Computed values

CH3C(O)CHC(CH2)O adsorbed on Rh(111) already carrying 2.5 I adatoms per square nanometre, 1.57 nm² cell by optB88-vdW//rev-vdW-DF2 (remark: the same calculation in rev-vdW-DF2 missed its lab check on clean surfaces) => E_form (ref. CH4(g), H2O(g), H2(g)) 4.21 eV
pseudomorphic V on fcc Co(110) by r²SCAN+rVV10 => lattice mismatch strain of the film against fcc (110) at the same volume per atom (positive if the film is stretched) -6.5 %
gas-phase reaction Zn(OEt)2 + HF → ZnF(OEt) + EtOH by ωB97M-V//PBE0-D3(BJ) (remark: not checked against measurements) => heat of reaction at 298 K (ΔH, negative if exothermic) -34.0 kJ mol⁻¹, free energy change ΔG for the reaction at 298 K, 1 bar -43 kJ mol⁻¹, free energy change ΔG for the reaction at 500 K, 1 bar -51 kJ mol⁻¹, free energy change ΔG for the reaction at 700 K, 1 bar -59 kJ mol⁻¹
first transition state in the aqueous cleavage of the Si-F bond of Si(SiH3)3-F (a cluster model of silicon after a halogen's etch) by H3PO4, 3 further explicit waters, etchant at 1 mol/L, associative path; at this point: Si-O forms and H transfer by ωB97M-V/SMD//B3LYP-D4 => WBI of the Si–F bond to the leaving group 0.50, IAO partial charge of the central Si 0.51 e, leaving F atom charge (IAO) -0.61 e, WBI of the forming Si–O bond 0.13
the gas-phase dissociation C2F5CN → CF2CN + CF3, parent molecule: pentafluoropropionitrile by CCSD(T)//ωB97X-D3(BJ) (remark: not checked against measurements) => bond dissociation energy at 0 K 3.81 eV
Gd-substituted anatase TiO2 with 2 Gd on the Ti sublattice and 1 vacancy on the O sublattice per 8 f.u., lowest arrangement found, stress-free by HSE06 on r²SCAN+rVV10 geometries (remark: the same calculation in r2SCAN+rVV10 missed its lab check; the anatase cell is probably only metastable; the anatase cell is partly reconstructed; these methods wrongly put other TiO2 phases below rutile) => total energy with respect to the rutile phase -94.0 meV per formula unit
Si(111) covered by 1 ML H (one per top Si atom), etch step (*Si)SiCl3 → *SiCl + SiCl2(g) (SiCl2 leaving; once the site has reacted with 2 HCl), 1.15 nm² cell by rev-vdW-DF2//r²SCAN+rVV10 (remark: r2SCAN+rVV10 missed its lab check on desorption) => reaction energy to the separated products 1.50 eV, desorption energy of the product molecule 0.34 eV
amorphous phase of InGaZnO4 (270 K/ps quench), Ga atom (with a share of the trapped electrons; neighbours O at 1.81, 1.84, 1.84 and 1.93 Å; nearest metal In at 3.00 Å; 2.29 Å from the defect) at an O vacancy (charge 0; the missing O was bonded to 1 In, 1 Ga and 2 Zn; nearest metals In at 1.6 Å, Zn at 1.8 Å, Ga at 2.3 Å, Zn at 2.8 Å and Ga at 3.4 Å) by LAK on r²SCAN geometries (remark: such values missed their lab check; a learned potential made the glass) => C_Q (e²qQ/h) of ⁷¹Ga 20.6 MHz, quadrupole asymmetry parameter η 0.21
gas-phase reaction CoBr2 + H2 → CoHBr + HBr by ωB97M-V//PBE0-D3(BJ) (remark: not checked against measurements; the saddle lies below the separated products; oxidative addition wasn't searched) => Δ‡H (one step, 298 K, from separated reactants) 138.0 kJ mol⁻¹, GTS − ΣG(separated reactants) at 298 K and 1 bar, one step 161 kJ mol⁻¹, GTS − ΣG(separated reactants) at 500 K and 1 bar, one step 178 kJ mol⁻¹, GTS − ΣG(separated reactants) at 700 K and 1 bar, one step 195 kJ mol⁻¹
gaseous AsI2, name: arsenic diiodide by ωB97X-D3(BJ) => As Hirshfeld charge 0.13 e, Hirshfeld charge on each I atom -0.07 e, Hirshfeld Nα − Nβ for the As atom 0.76, Hirshfeld spin population ρ_spin of each I 0.12
gas-phase dissociation GeCl2(OMe)⁻ → GeCl(OMe) + Cl⁻ by ωB97M-V//ωB97X-D3(BJ) (remark: not checked against measurements) => D(0 K) 1.77 eV
B interstitial within a freestanding 2H-MoTe2 monolayer by HSE06 (remark: such sites, shapes and spins missed their lab check) => net spin polarization N_↑ − N_↓ in the +1 charge state 0.0 μ_B, nearest-neighbor distance of the B atom (to Mo) in the +1 charge state 2.05 Å, Bader charge on B (q = +1) -0.35 e, net spin polarization N_↑ − N_↓ in the 0 charge state 1 μ_B, nearest-neighbor distance of the B atom (to Mo) in the 0 charge state 2.11 Å, Bader charge on B (q = 0) -0.30 e
α-cristobalite SiO2(101) with 4.9 F per nm², surface F atom (bonded to Si, and to Hf of the adsorbate; level with the adsorbate-free surface's top heavy atom) beside intact adsorbed HfCl4, coverage 0.61 per nm² by PBEsol ΔSCF on r²SCAN+rVV10 geometries (remark: its lab check passed, but had no case like this) => fluorine 1s ionisation energy referred to the adsorbate-free surface's vacuum level after calibration against a single measured line 693.54 eV
vacuum-separated Hf0.5Zr0.5O2 (001) slab containing 6 cation layers and constructed from the monoclinic structure (space group P21/c), Hf and Zr in alternate planes, with 1 × (O replaced by 2 F) on each face per 27 Å² cell by r²SCAN+rVV10 (remark: not checked against measurements) => interlayer spacing between cation layers 1 and 2 (numbered from the surface with the higher vacuum level) 2.591 Å, interlayer spacing between cation layers 2 and 3 (numbered from the surface with the higher vacuum level) 2.607 Å, interlayer spacing between cation layers 3 and 4 (numbered from the surface with the higher vacuum level) 2.605 Å, interlayer spacing between cation layers 4 and 5 (numbered from the surface with the higher vacuum level) 2.607 Å, interlayer spacing between cation layers 5 and 6 (numbered from the surface with the higher vacuum level) 2.590 Å
Al2O3 (amorphous, 7.2 surface OH per nm²), C atom (bonded to 3 H and C) of intact adsorbed Si(nPr)Cl3, coverage 0.90 per nm² by r²SCAN on r²SCAN+rVV10 geometries (remark: one small patch, and a learned potential made the glass; the surface is metastable, as it has a lower form; at best metastable, as a reacted form is lower; a bond of the surface opens) => ground-state QTAIM charge of C -0.01 e, final-state Bader charge of C, including the core-hole charge -1.11 e, ΔN_Bader of the adsorbate (core-hole state minus ground state, overestimates charge transfer) 0.06
reaction of [MoO2(OH)2(H2O)] with C4H6O5 in water to give [MoO2(C4H4O5)(H2O)2] and H2O, ligand, in any protonation state: L-malate by PBE0-D3(BJ)/SMD//B3LYP-D4 with 12 explicit outer waters (remark: not checked against measurements, and ωB97M-V/SMD's mean absolute error on binding constants is 1.8 log units) => log_10 K (25 °C) 4.1
rock-salt MgO with 4 Be for Mg in 16 formula units, one quasi-random cell, (111) film at -1% biaxial strain, space group P1 by r²SCAN+rVV10 (remark: not checked against measurements; for one orientation of the dopants) => fraction of O character at the top of the valence band 0.97, CBM O fraction 0.50, CBM Mg fraction 0.32, CBM Be fraction 0.18
gas-phase dissociative ionization e⁻ + Zr(MeCp)Me(OMe) → ZrMe(OMe)⁺ + MeCp + 2 e⁻ by B2GP-PLYP-D3(BJ)//ωB97X-D3(BJ) (remark: not checked against measurements) => 0 K thermochemical threshold energy 10.61 eV
gas-phase reaction SiF3(OtBu) → SiF2(OtBu) + F by ωB97M-V//PBE0-D3(BJ) => bond dissociation enthalpy at 298 K 686.8 kJ mol⁻¹, free energy change ΔG for the reaction at 298 K, 1 bar 642 kJ mol⁻¹, free energy change ΔG for the reaction at 500 K, 1 bar 612 kJ mol⁻¹, free energy change ΔG for the reaction at 700 K, 1 bar 581 kJ mol⁻¹
tetragonal (P42/nmc) ZrO2 with La on 6.25% of the cation sites and compensating vacancies on 1.56% of the O sites, clamped to the polar phase's (111) plane at -1% biaxial strain, in its own lowest orientation, one quasi-random Zr30La2O63 cell by LDA (remark: not checked against measurements) => orientationally averaged ε∞ 5.53
amorphous indium gallium zinc oxide with an atomic ratio of In:Ga:Zn = 2:3:1, Ga atom (bonded to 4 O; 2.92 Å from the defect) at interstitial H (charge -1; as H on metal; nearest metals In at 1.8 Å, In at 2.1 Å, Ga at 2.9 Å, In at 3.0 Å and Ga at 3.4 Å) by r2SCAN (remark: not checked against measurements; a learned potential made the glass; usually not the lowest form at this charge; without the cell's charged background, about 0.2 eV higher per unit of positive charge; with the core hole its sign may differ) => Ga 1s XPS binding energy shift (initial-state approximation) referenced to the mean of all Ga sites in the defect-free film -0.18 eV, Ga 1s BE shift (initial state only, same atom, defective minus pristine) -0.01 eV
the reaction SiBr2* → SiBr* + Br* on Si-terminated tetragonal MoSi2(112) by harmonic transition-state theory on RPBE//rev-vdW-DF2 => log10 of the rate constant of the forward reaction in s⁻¹ at 200 °C 10.5, log10 of the rate constant of the forward reaction in s⁻¹ at 300 °C 10.8, log10 of the rate constant of the forward reaction in s⁻¹ at 400 °C 11.0, log10 of the probability of reaction per surface impingement from the gas at 300 °C 0.0
tetragonal (P42/nmc) Hf0.5Zr0.5O2 with Al on 6.25% of the cation sites, Ce on 3.12% of the cation sites and compensating vacancies on 1.56% of the O sites, stress-free, one quasi-random Zr15Hf14Al2CeO63 cell by r²SCAN+rVV10 (remark: the tetragonal cell is distorted, and is tetragonal only on average) => average QTAIM atomic charge of Al 2.58 e, average QTAIM atomic charge of Hf 2.73 e, average QTAIM atomic charge of Zr 2.69 e, average QTAIM atomic charge of Ce 2.42 e, average QTAIM atomic charge of O -1.37 e
the reaction Al(CH3CH(CH2)CH3)3* → Al(CH3CH(CH2)CH3)2* + CH3CH(CH2)CH3* on Al-terminated γ-TiAl(110) by RPBE//rev-vdW-DF2 => transition-state energy referenced to the vapour-phase reactant 0.59 eV
gaseous Mo(CO)(CNMe)⁺, sextet, cation of: carbonyl(methyl isocyanide)molybdenum by ωB97X-D3(BJ) => shortest centre–ligand Mo–C bond distance 2.218 Å, longest Mo(center)–C(ligand) distance 2.232 Å, C–Mo–C angle 180 deg
wurtzite ZnO (space group P63mc, No. 186), Zn–N defect pair (Zn(i)–N(O)), charge +1, atom: N with 5 Zn at 1.94 to 2.03 Å, part of the defect by PBEsol ΔSCF on r²SCAN geometries (remark: such values missed their lab check) => N 1s core-level binding energy shift relative to substitutional N on the O site in charge state -1 1.71 eV
germanium at the coincidence-lattice interface between the (111) face of Cu and the (0001) face of Ru, one solute atom per 0.72 nm², matched at 13:12 surface cells, rotated by 16.1°, Ru strained by -2.7% and -2.7% by r2SCAN (remark: this method missed its lab check; an idealized interface, with no sites tried inside the Ru; the conductor would break within itself first) => change in Griffith work of interfacial separation per solute atom (Rice-Wang, negative if embrittling), solute on the ruthenium fracture surface -0.52 eV, W_sep(segregated) − W_sep(clean), solute on the Ru free surface -0.12 J/m2
solid Ti(C14H25N2)2(NMe2)2 (C14H25N2 has SMILES CC(=NC1CCCCC1)[N-]C1CCCCC1), molecular crystal, space group P21, 2 formula units per primitive cell by rev-vdW-DF2 => calculated density 1.149 g/cm^3, unit cell dimension along the unique axis 9.181 Å
otherwise hydrogen-covered 4H-SiC(000-1), reaction SiHCl(g) → SiHCl* (addition to dangling bonds; the Si atom bridges the two sites) at two neighbouring top atoms (bare C and bare C), 0.98 nm² cell by transition-state theory on rev-vdW-DF2//r²SCAN+rVV10 (remark: r2SCAN+rVV10 missed its lab check on barriers; a spin crossing wasn't calculated; the saddle may be that of another motion) => log10(k/s⁻¹) from the adsorbed state at 1100 °C 11.9, log10(k/s⁻¹) from the adsorbed state at 1350 °C 12.0, log10(k/s⁻¹) from the adsorbed state at 1600 °C 12.0
La in place of Hf at the 180° domain wall on (010) in polar orthorhombic (Pca21) Hf0.5Zr0.5O2, with the tetragonal pattern kept and the polar layers in register, cations ordered in planes that alternate along c, at +1% biaxial strain across the polar axis, charge -1, defect at (0, 0, 0) of the non-polar parent's cell, one defect per 53 Å² of wall, wall moving with oxygen staying in its cation tetrahedron by LDA on r²SCAN+rVV10 geometries (remark: not checked against measurements) => domain-wall motion barrier without the defect, for the same wall area 0.138 eV
gaseous Mo(allyl)3⁻, singlet, anion of: tris(allyl)molybdenum by ωB97X-D3(BJ) => ZPE correction 5.713 eV
Al(CH3)/Al3Ti(110) adlayer system with Al termination, 1.4 nm² cell by rev-vdW-DF2 (remark: at best metastable in rev-vdW-DF2) => work function Φ at 12.1 nm⁻² 3.99 eV, work function Φ at 12.9 nm⁻² 4.24 eV, Δq_Bader per adsorbate (mean, negative for electron gain) at 12.9 nm⁻² -0.08 e